Computed values

KYb(NH2)4 (C2/c) by r2SCAN -> electron m* at 6° relative to the c axis 12 mₑ